Computed values

| compound | symmetry | case | method | remark | result | expt. |
|---|---|---|---|---|---|---|
| In3AlO6 | Ia-3 | - | DD-r2SCANH with spin-orbit coupling | - | calculated bandgap energy 4.13 eV | - |
| ScTi2N | Cmmm | - | r²SCAN | - | redness minus yellowness (a* − b*) -12.3 | - |
| In2 Mg1 Ti1 | No. 123 | - | PBEsol | - | average volume per atom 19.6 Å³ per atom | - |
| B6 Co20 V3 | No. 225 | compare: mixture | BEEF-vdW | - | energy of formation ΔE_f at the BEEF-vdW level -0.220 eV per atom; BEEF-vdW ensemble spread in E_form 0.049 eV per atom; ensemble uncertainty of the reaction energy for formation from the competing phases 38 meV per atom; fraction of ensemble samples in which its formation from the competing phases is energetically favourable 28 % | - |
| Cu2 Ge1 Mg1 S1 Te3 | No. 8 | - | r2SCAN+rVV10 | - | average volume per atom 25.5 Å³ per atom | - |
| W5Si3 | I4/mcm | (101) surface | r²SCAN | - | E_surf 2.32 J/m2 | - |
| NdFeGe2 | P21/m | (001) surface | r²SCAN | - | E_surf 1.11 J/m2 | - |
| As6 Ba2 Cu7 O24 | No. 2 | - | r2SCAN+U with independent particles and r2SCAN+U's gap | - | polarization anisotropy of the absorption onset 0.22 eV; IPA optical dielectric constant 3.91; α(589 nm) 0.00 per μm; maximum theoretical power conversion efficiency (PCE) of a solar absorber layer 30 nm thick 5.37 % | - |
| Cd1 Cu2 Se2 Si1 Te2 | No. 42 | (0 0 1) surface plane | r²SCAN | may be polar | E_surf 0.81 J/m2 | - |
| Cu2 Fe1 I4 | No. 121 | - | HSE06 | - | calculated minimum vertical gap between the valence and conduction bands 2.50 eV; calculated E_gap with SO coupling 2.50 eV | - |
| Cu6 In6 Lu1 | No. 71 | - | r²SCAN | - | E_p,mid/E_p,max of the three principal plasma energies 0.89; α_sol (flat surface) 33 %; luminous transmittance in daylight (10 nm film) 14 %; plasmonic figure of merit −ε′/ε″ at 633 nm 0.00; 633 nm reflectivity 59 %; polarization contrast in reflectance at 633 nm 1 points | - |
| HfF4 | C2/c | - | r²SCAN | - | magnetic moment 0.00 μB per atom | - |
| Mg2 Se1 Te1 | No. 160 | - | AMSET without the carriers' screening of phonons (r2SCAN's bands fitted to HSE06's, with spin-orbit coupling) | - | relative contribution of polar optical phonons to electron scattering in the pure crystal at 600 K 97 %; thermoelectric power factor (PF) anisotropy ratio, best/worst axis, with electron doping optimised for the best axis (AMSET, T = 600 K) 1.0; peak n-type thermoelectric power factor S²σ at 600 K along the most favorable axis, from AMSET 3.3 μW/(cm K²); AMSET n-type conductivity at 600 K for n = 10¹⁹ cm⁻³ 76 S/cm; AMSET-calculated mobility at 600 K for an electron concentration of 10¹⁹ cm⁻³ 47 cm² V⁻¹ s⁻¹ | - |
| CaY2Ge4O12 | P4/nbm | (110) surface | r2SCAN+rVV10 | - | ionization potential (IP) 6.26 eV | - |
| Mg1 O6 Sb2 | No. 162 | - | r2SCAN, averaged at 300 K, over all directions | - | direction-averaged hole mass 3.81 m_e | - |
| Ag1 La1 O1 S1 | No. 129 | - | r²SCAN | - | E_form -2.23 eV per atom | - |
| Co2ZnSi | P4/mmm | (102) surface | r²SCAN | - | electron work function 4.78 eV | - |
| Fe4 Ga1 Mn1 | No. 156 | - | r²SCAN | - | average volume per atom 12.0 Å³ per atom | - |
| Mg3 Se1 Te2 | No. 9 | - | r2SCAN+rVV10 | - | average volume per atom 30.7 Å³ per atom | - |
| B1 Fe4 Tb1 | No. 191 | - | r2SCAN+DMFT at 600 K with a fixed double counting | 4f levels left out | T_vis of a 10 nm metal film from DMFT 22 %; band gap in the paramagnetic state (DMFT optics) 0.0 eV; ∫σ_DMFT(ω)dω/∫σ_band(ω)dω for ħω below 0.5 eV 86 %; absorption coefficient at a wavelength of 5000 nm from dynamical mean-field theory 29.1 per μm; reflectance at a wavelength of 5000 nm from dynamical mean-field theory 84 %; solar-weighted absorptance of a smooth, flat surface from dynamical mean-field theory 36.2 % | - |
| tetragonal BaO2 | I4/mmm | - | r²SCAN | - | density 5.65 g cm⁻³; energy above the lowest-energy combination of other phases -208 meV per atom; E_coh 4.66 eV per atom | density = 5.43 g/cm³ (tetragonal) |
| SmYCo4 | F-43m | - | r²SCAN | 4f moments left out | magnetic moment 0.66 μB per atom | - |
| In2 O7 V2 | No. 12 | - | Meep, on r2SCAN with the gap of HSE06 | - | extinction ratio of the wire grid at 193 nm 36.9 dB; optical transmission through the wire-grid polarizer (WGP) at 193 nm 23 % | - |
| P2 Pb2 Se6 | No. 14 | - | derived from AMSET without the carriers' screening of phonons (r2SCAN's bands fitted to HSE06's, with spin-orbit coupling), and from the phonons' Boltzmann equation (r2SCAN+rVV10) | - | peak p-type ZT at 900 K with the lattice thermal conductivity scaled from 300 K 0.96 | - |